Calculated properties

## tetragonal Ni5ZnGa4 (P4/mmm)
r2SCAN results
states at the Fermi level: 0.44 per eV per atom

## orthorhombic Tb2FeC4 (Ibam)
r2SCAN results
states at the Fermi level: 0.039 per eV per atom

## orthorhombic TaRu2P (Pnma)
r2SCAN results
states at the Fermi level: 0.30 per eV per atom

## TmCoIn5 (P4/mmm)
r2SCAN results
states at the Fermi level: 0.34 per eV per atom

## monoclinic Rb3Ce2MgS6 (C2/m)
r2SCAN+rVV10 results
states at the Fermi level: 0.88 per eV per atom

## trigonal Fe2Rh3 (P-3m1)
r2SCAN results
states at the Fermi level: 0.79 per eV per atom

## Ba8Y3Pt4O18 (Pm-3m)
r2SCAN results
states at the Fermi level: 0.41 per eV per atom

## cubic MgNi4Au (F-43m)
r2SCAN results
states at the Fermi level: 0.69 per eV per atom